Zr3STe5 (P3m1), Bi substituting for Te (site 4 of 5), 1 in 20; r2SCAN+rVV10; density of states within about 0.4 eV of the Fermi energy 0.305 states/eV per atom
ThSc3As4 (Pm-3m), Sn substituting for As (next to 6 Sc), 25% Sn; r2SCAN+SOC; density of states within about 0.4 eV of the Fermi energy 0.254 states/eV per atom
Ti3WO8 (Cmmm), neutral O vacancy (VO) (site 2 of 3), 24-atom cell; PW91 (remark: doubtful); density of states within about 0.4 eV of the Fermi energy 0.527 states/eV per atom
Zr4Hf8Lu3Y (P-6m2); DFT (PBEsol); density of states within about 0.4 eV of the Fermi energy 0.946 states/eV per atom; LuHf2Zr–YHf2Zr mixing energy (P-6m2 endmembers as reference) 1.440 meV per atom